Relaxed structures from a DFT study of Al(CH3CH(CH2)CH3)Cp adsorbed on Al/Ru-terminated RuAl(110)

They can include metastable forms and reference structures, such as a clean host or a free molecule. Learned potentials proposed many of the starting structures, and made any amorphous part.

A slab (Al57C9H14Ru56), relaxed in rev-vdW-DF2 with the first 56 atoms held:
136
Lattice="14.6617 0 0 -4.8872 12.0953 0 0 0 25" pbc="T T F"
Al 3.665 0 6
Al 10.996 0 6
Ru 1.222 0.864 6
Ru 8.553 0.864 6
Al 6.109 1.728 6
Al 13.44 1.728 6
Ru 3.665 2.592 6
Ru 10.996 2.592 6
Al 1.222 3.456 6
Al 8.553 3.456 6
Ru -1.222 4.32 6
Ru 6.109 4.32 6
Al 3.665 5.184 6
Al 10.996 5.184 6
Ru 1.222 6.048 6
Ru 8.553 6.048 6
Al -1.222 6.912 6
Al 6.109 6.912 6
Ru 3.665 7.776 6
Ru 10.996 7.776 6
Al 1.222 8.639 6
Al 8.553 8.639 6
Ru -1.222 9.503 6
Ru 6.109 9.503 6
Al -3.665 10.367 6
Al 3.665 10.367 6
Ru 1.222 11.231 6
Ru 8.553 11.231 6
Al 0 0 8.116
Al 7.331 0 8.116
Ru 4.887 0.864 8.116
Ru 12.218 0.864 8.116
Al 2.444 1.728 8.116
Al 9.774 1.728 8.116
Ru 0 2.592 8.116
Ru 7.331 2.592 8.116
Al 4.887 3.456 8.116
Al 12.218 3.456 8.116
Ru 2.444 4.32 8.116
Ru 9.774 4.32 8.116
Al 0 5.184 8.116
Al 7.331 5.184 8.116
Ru -2.444 6.048 8.116
Ru 4.887 6.048 8.116
Al 2.444 6.912 8.116
Al 9.774 6.912 8.116
Ru 0 7.776 8.116
Ru 7.331 7.776 8.116
Al -2.444 8.639 8.116
Al 4.887 8.639 8.116
Ru 2.444 9.503 8.116
Ru 9.774 9.503 8.116
Al 0 10.367 8.116
Al 7.331 10.367 8.116
Ru -2.444 11.231 8.116
Ru 4.887 11.231 8.116
Al 11.002 -0.001 10.219
Ru 8.555 0.874 10.212
Al 6.098 1.716 10.214
Al 13.423 1.712 10.155
Ru 10.993 2.592 10.206
Al 1.212 3.466 10.225
Al 8.561 3.461 10.186
Ru -1.227 4.329 10.21
Ru 6.116 4.309 10.219
Al 3.685 5.197 10.155
Al 10.988 5.186 10.216
Ru 8.546 6.045 10.214
Ru 1.212 6.054 10.211
Al -1.235 6.914 10.199
Al 6.103 6.907 10.221
Ru 3.667 7.783 10.207
Ru 10.983 7.781 10.212
Al 1.227 8.641 10.204
Al 8.54 8.631 10.197
Ru -1.222 9.497 10.207
Ru 6.111 9.504 10.215
Al -3.648 10.378 10.214
Al 3.676 10.375 10.199
Ru 1.231 11.231 10.21
Ru 8.56 11.219 10.219
Ru 1.234 0.881 10.257
Ru 3.648 2.589 10.259
Al -1.216 12.088 10.286
Al 7.351 0.025 12.329
Ru 12.3 0.896 12.302
Al 9.824 1.693 12.34
Ru -0.113 2.566 12.289
Ru 7.383 2.617 12.277
Al 12.145 3.5 12.327
Ru 9.725 4.308 12.309
Ru 2.5 4.411 12.28
Al 0.008 5.16 12.324
Ru 4.821 5.985 12.304
Ru -2.431 6.064 12.304
Al 9.778 6.888 12.346
Al 2.426 6.98 12.344
Ru -0.011 7.754 12.289
Ru 7.341 7.785 12.31
Al -2.457 8.639 12.329
Al 4.903 8.596 12.345
Ru 2.474 9.524 12.294
Ru 9.749 9.476 12.28
Al 0.025 10.333 12.287
Ru 4.885 11.207 12.308
Ru 4.918 0.822 12.44
Al 2.445 1.729 12.406
Al 4.916 3.386 12.363
Al 7.281 5.213 12.357
Al 7.329 10.392 12.359
Ru -2.409 11.196 12.445
Al -4.828 12.05 12.357
Al 1.359 3.264 14.218
C 2.192 0.032 14.492
C 4.559 0.047 14.496
C 4.14 1.417 14.487
C -1.538 11.282 14.497
C 2.632 1.476 14.639
H 4.743 2.206 14.942
H -1.524 10.292 14.958
H -3.634 11.816 14.953
H 0.603 11.805 14.956
H 13.006 3.167 15.182
H 2.379 1.836 15.657
H 0.723 5.147 15.787
H -1.754 4.796 15.89
C 0.91 4.076 15.988
H -0.117 1.42 16.146
C 13.061 3.731 16.13
H 1.846 4.041 16.58
H 12.225 3.398 16.764
C -0.253 3.489 16.808
C -0.068 1.996 17.089
H 0.9 1.785 17.572
H 13.799 1.611 17.745
H -0.27 4.011 17.785

A slab (Al57C9H14Ru56), relaxed in rev-vdW-DF2 with the first 56 atoms held:
136
Lattice="14.6617 0 0 -4.8872 12.0953 0 0 0 25" pbc="T T F"
Al 3.665 0 6
Al 10.996 0 6
Ru 1.222 0.864 6
Ru 8.553 0.864 6
Al 6.109 1.728 6
Al 13.44 1.728 6
Ru 3.665 2.592 6
Ru 10.996 2.592 6
Al 1.222 3.456 6
Al 8.553 3.456 6
Ru -1.222 4.32 6
Ru 6.109 4.32 6
Al 3.665 5.184 6
Al 10.996 5.184 6
Ru 1.222 6.048 6
Ru 8.553 6.048 6
Al -1.222 6.912 6
Al 6.109 6.912 6
Ru 3.665 7.776 6
Ru 10.996 7.776 6
Al 1.222 8.639 6
Al 8.553 8.639 6
Ru -1.222 9.503 6
Ru 6.109 9.503 6
Al -3.665 10.367 6
Al 3.665 10.367 6
Ru 1.222 11.231 6
Ru 8.553 11.231 6
Al 0 0 8.116
Al 7.331 0 8.116
Ru 4.887 0.864 8.116
Ru 12.218 0.864 8.116
Al 2.444 1.728 8.116
Al 9.774 1.728 8.116
Ru 0 2.592 8.116
Ru 7.331 2.592 8.116
Al 4.887 3.456 8.116
Al 12.218 3.456 8.116
Ru 2.444 4.32 8.116
Ru 9.774 4.32 8.116
Al 0 5.184 8.116
Al 7.331 5.184 8.116
Ru -2.444 6.048 8.116
Ru 4.887 6.048 8.116
Al 2.444 6.912 8.116
Al 9.774 6.912 8.116
Ru 0 7.776 8.116
Ru 7.331 7.776 8.116
Al -2.444 8.639 8.116
Al 4.887 8.639 8.116
Ru 2.444 9.503 8.116
Ru 9.774 9.503 8.116
Al 0 10.367 8.116
Al 7.331 10.367 8.116
Ru -2.444 11.231 8.116
Ru 4.887 11.231 8.116
Al 3.682 0.017 10.155
Al 11.007 0.012 10.214
Ru 8.551 0.854 10.212
Al 6.103 1.728 10.219
Ru 3.658 2.604 10.219
Ru 10.987 2.592 10.209
Al 1.205 3.445 10.214
Al 8.542 3.448 10.199
Ru -1.222 4.327 10.207
Ru 6.107 4.319 10.215
Al 3.678 5.192 10.197
Al 10.991 5.182 10.204
Ru 1.235 6.042 10.212
Ru 8.551 6.041 10.207
Al -1.209 6.91 10.199
Al 6.115 6.916 10.22
Ru 3.672 7.778 10.214
Ru 11.006 7.769 10.211
Al 1.23 8.637 10.216
Al 8.533 8.626 10.155
Ru -1.216 9.494 10.21
Ru 6.102 9.514 10.219
Al -3.655 10.357 10.225
Al 3.657 10.362 10.186
Ru 1.225 11.231 10.206
Ru 1.21 0.847 10.257
Al 13.434 1.735 10.286
Ru 8.57 11.234 10.259
Al 7.281 0.035 12.341
Ru 4.805 0.832 12.302
Al 9.754 1.703 12.329
Ru 7.333 2.616 12.308
Al 12.193 3.491 12.286
Ru 2.469 4.347 12.28
Ru 9.744 4.299 12.294
Al 0.013 5.184 12.329
Al 7.314 5.227 12.344
Ru 4.877 6.039 12.31
Ru -2.433 6.069 12.288
Al 9.792 6.844 12.344
Al 2.44 6.935 12.346
Ru -0.013 7.76 12.304
Ru 7.396 7.838 12.303
Al -2.451 8.664 12.325
Ru 9.718 9.412 12.28
Ru 2.493 9.515 12.309
Al 0.072 10.324 12.328
Ru 4.835 11.207 12.277
Ru -2.331 11.258 12.289
Al 14.659 -0.001 12.406
Ru 12.187 0.906 12.44
Al 2.384 1.773 12.358
Ru -0.034 2.628 12.445
Al 4.888 3.432 12.358
Al 4.936 8.611 12.357
Al 7.302 10.437 12.363
Al -3.8 10.56 14.218
C 12.966 0.31 14.488
C 0.252 1.696 14.492
C 12.547 1.68 14.497
C -0.905 2.541 14.498
C 14.474 0.252 14.638
H 7.476 11.617 14.942
H 1.192 2.007 14.952
H 11.616 2.017 14.956
H -0.919 3.53 14.958
H -0.796 10.698 15.195
H -4.821 11.987 15.657
H -3.148 8.68 15.778
H -0.673 9.066 15.892
C -3.349 9.746 15.987
C -0.844 10.126 16.139
H 2.527 0.322 16.18
H 10.373 9.765 16.574
C -2.197 10.342 16.816
H -0.015 10.469 16.777
C -2.405 11.828 17.113
H -3.377 12.019 17.595
H 3.269 0.121 17.778
H -2.175 9.809 17.787

A slab (Al57C9H14Ru56), relaxed in rev-vdW-DF2 with the first 56 atoms held:
136
Lattice="14.6617 0 0 -4.8872 12.0953 0 0 0 25" pbc="T T F"
Al 3.665 0 6
Al 10.996 0 6
Ru 1.222 0.864 6
Ru 8.553 0.864 6
Al 6.109 1.728 6
Al 13.44 1.728 6
Ru 3.665 2.592 6
Ru 10.996 2.592 6
Al 1.222 3.456 6
Al 8.553 3.456 6
Ru -1.222 4.32 6
Ru 6.109 4.32 6
Al 3.665 5.184 6
Al 10.996 5.184 6
Ru 1.222 6.048 6
Ru 8.553 6.048 6
Al -1.222 6.912 6
Al 6.109 6.912 6
Ru 3.665 7.776 6
Ru 10.996 7.776 6
Al 1.222 8.639 6
Al 8.553 8.639 6
Ru -1.222 9.503 6
Ru 6.109 9.503 6
Al -3.665 10.367 6
Al 3.665 10.367 6
Ru 1.222 11.231 6
Ru 8.553 11.231 6
Al 0 0 8.116
Al 7.331 0 8.116
Ru 4.887 0.864 8.116
Ru 12.218 0.864 8.116
Al 2.444 1.728 8.116
Al 9.774 1.728 8.116
Ru 0 2.592 8.116
Ru 7.331 2.592 8.116
Al 4.887 3.456 8.116
Al 12.218 3.456 8.116
Ru 2.444 4.32 8.116
Ru 9.774 4.32 8.116
Al 0 5.184 8.116
Al 7.331 5.184 8.116
Ru -2.444 6.048 8.116
Ru 4.887 6.048 8.116
Al 2.444 6.912 8.116
Al 9.774 6.912 8.116
Ru 0 7.776 8.116
Ru 7.331 7.776 8.116
Al -2.444 8.639 8.116
Al 4.887 8.639 8.116
Ru 2.444 9.503 8.116
Ru 9.774 9.503 8.116
Al 0 10.367 8.116
Al 7.331 10.367 8.116
Ru -2.444 11.231 8.116
Ru 4.887 11.231 8.116
Al 3.67 0.003 10.211
Ru 1.233 0.869 10.208
Ru 8.559 0.851 10.228
Al 6.116 1.725 10.201
Ru 3.676 2.59 10.209
Ru 11.004 2.582 10.232
Al 1.244 3.471 10.159
Al 8.552 3.45 10.206
Ru -1.22 4.323 10.221
Ru 6.107 4.319 10.214
Al 3.662 5.179 10.211
Al 10.995 5.182 10.203
Ru 8.551 6.045 10.224
Ru 1.218 6.052 10.211
Al -1.226 6.912 10.21
Al 6.122 6.913 10.227
Ru 3.654 7.763 10.201
Ru 10.994 7.777 10.213
Al 1.214 8.636 10.197
Al 8.549 8.625 10.22
Ru -1.222 9.504 10.207
Ru 6.093 9.503 10.205
Al -3.657 10.367 10.205
Al 3.65 10.367 10.208
Ru 1.215 11.229 10.203
Ru 8.564 11.245 10.211
Al 10.988 0.004 10.271
Al 13.425 1.718 10.257
Al 7.371 10.33 12.184
Al 0.019 0.038 12.291
Ru 4.909 0.879 12.304
Al 9.761 1.745 12.318
Ru 0.081 2.65 12.291
Ru 7.313 2.592 12.3
Al 12.218 3.427 12.305
Al 4.86 3.476 12.346
Ru 2.4 4.293 12.297
Ru 9.767 4.328 12.301
Al 7.31 5.188 12.342
Ru 12.199 6.041 12.303
Ru 4.866 6.059 12.297
Al 9.773 6.914 12.338
Ru 0.003 7.781 12.303
Al -2.42 8.634 12.338
Al 4.865 8.644 12.274
Ru 2.404 9.474 12.275
Ru 9.825 9.495 12.294
Al -0.006 10.382 12.336
Ru -2.438 11.229 12.302
Al 2.439 12.068 12.319
Al 2.482 1.707 12.354
Al -0.018 5.22 12.361
Al 2.439 6.886 12.353
Ru 7.353 7.785 12.38
Ru 4.863 11.223 12.437
Ru 12.187 0.786 12.579
Al 13.577 1.972 14.284
C 6.83 9.418 14.261
C 5.439 9.954 14.278
H 7.101 8.355 14.47
C 7.708 10.499 14.51
C 5.542 11.387 14.481
C 6.972 11.763 14.589
H 4.638 9.363 14.734
H 8.782 10.386 14.701
H 4.784 11.955 15.026
H 12.546 4.631 15.237
H 12.123 0.339 15.414
H 10.982 2.631 15.699
C 13.742 2.237 16.247
C -1.818 4.614 16.302
H 0.105 2.623 16.395
H -0.785 4.993 16.362
H 13.712 1.258 16.761
C 11.287 2.69 16.761
H 12.187 5.322 16.831
C 12.724 3.205 16.887
H 11.175 1.688 17.205
H 10.578 3.363 17.265
H 12.959 3.273 17.967

A slab (Al57C9H14Ru56), relaxed in rev-vdW-DF2 with the first 56 atoms held:
136
Lattice="14.6617 0 0 -4.8872 12.0953 0 0 0 25" pbc="T T F"
Al 3.665 0 6
Al 10.996 0 6
Ru 1.222 0.864 6
Ru 8.553 0.864 6
Al 6.109 1.728 6
Al 13.44 1.728 6
Ru 3.665 2.592 6
Ru 10.996 2.592 6
Al 1.222 3.456 6
Al 8.553 3.456 6
Ru -1.222 4.32 6
Ru 6.109 4.32 6
Al 3.665 5.184 6
Al 10.996 5.184 6
Ru 1.222 6.048 6
Ru 8.553 6.048 6
Al -1.222 6.912 6
Al 6.109 6.912 6
Ru 3.665 7.776 6
Ru 10.996 7.776 6
Al 1.222 8.639 6
Al 8.553 8.639 6
Ru -1.222 9.503 6
Ru 6.109 9.503 6
Al -3.665 10.367 6
Al 3.665 10.367 6
Ru 1.222 11.231 6
Ru 8.553 11.231 6
Al 0 0 8.116
Al 7.331 0 8.116
Ru 4.887 0.864 8.116
Ru 12.218 0.864 8.116
Al 2.444 1.728 8.116
Al 9.774 1.728 8.116
Ru 0 2.592 8.116
Ru 7.331 2.592 8.116
Al 4.887 3.456 8.116
Al 12.218 3.456 8.116
Ru 2.444 4.32 8.116
Ru 9.774 4.32 8.116
Al 0 5.184 8.116
Al 7.331 5.184 8.116
Ru -2.444 6.048 8.116
Ru 4.887 6.048 8.116
Al 2.444 6.912 8.116
Al 9.774 6.912 8.116
Ru 0 7.776 8.116
Ru 7.331 7.776 8.116
Al -2.444 8.639 8.116
Al 4.887 8.639 8.116
Ru 2.444 9.503 8.116
Ru 9.774 9.503 8.116
Al 0 10.367 8.116
Al 7.331 10.367 8.116
Ru -2.444 11.231 8.116
Ru 4.887 11.231 8.116
Ru 1.221 0.865 10.209
Ru 8.553 0.868 10.231
Al 6.125 1.721 10.24
Al 13.439 1.728 10.202
Ru 3.655 2.577 10.183
Ru 10.989 2.581 10.22
Al 8.562 3.444 10.238
Al 1.22 3.454 10.215
Ru -1.218 4.324 10.214
Ru 6.079 4.297 10.165
Al 3.664 5.192 10.212
Ru 1.222 6.042 10.209
Ru 8.579 6.064 10.207
Al -1.205 6.926 10.16
Ru 3.667 7.772 10.222
Ru 10.998 7.785 10.21
Al 1.226 8.635 10.215
Al 8.544 8.646 10.214
Ru -1.217 9.51 10.208
Ru 6.117 9.489 10.237
Al -3.659 10.375 10.212
Al 3.67 10.368 10.202
Ru 1.224 11.226 10.217
Ru 8.554 11.234 10.211
Al -1.22 12.091 10.204
Al 6.108 12.085 10.208
Al 10.993 5.166 10.271
Al 6.104 6.926 10.266
Al 7.265 5.182 12.061
Ru 4.868 0.826 12.302
Ru 12.23 0.841 12.298
Al 9.787 1.734 12.348
Al 2.442 1.754 12.334
Ru -0.009 2.558 12.302
Al 4.865 3.384 12.254
Al 12.208 3.451 12.274
Ru 2.458 4.335 12.291
Ru -2.354 6.119 12.316
Al 2.412 6.945 12.34
Al 9.809 6.909 12.313
Ru -0.043 7.742 12.293
Al 4.894 8.618 12.317
Al -2.46 8.694 12.348
Ru 2.461 9.533 12.302
Ru 9.769 9.504 12.285
Al 0.006 10.327 12.348
Al 7.332 10.341 12.338
Ru 4.884 11.23 12.305
Ru -2.424 11.258 12.311
Al -4.871 12.075 12.342
Al 7.322 0.048 12.35
Ru 7.354 2.673 12.419
Al 0.032 5.137 12.351
Ru 4.862 6.001 12.409
Ru 9.751 4.324 12.501
Ru 7.379 7.737 12.514
C 7.39 4.505 14.084
C 6.303 5.543 14.1
Al 11.306 5.111 14.274
C 8.683 5.199 14.345
C 8.342 6.685 14.399
C 6.912 6.835 14.441
H 7.185 3.499 14.513
H 5.296 5.242 14.471
H 8.986 7.353 14.976
H 6.385 7.582 15.037
H 9.157 4.856 15.281
H -0.965 6.698 15.288
H 11.376 7.71 15.769
C 11.687 4.933 16.218
H 12.347 4.045 16.282
H -0.267 5.518 16.421
C -0.911 6.409 16.353
H 10.759 4.656 16.751
C 11.476 7.385 16.822
C -2.308 6.135 16.912
H -0.418 7.231 16.896
H 10.466 7.201 17.222
H -2.748 8.227 17.38
H -2.196 5.884 17.986
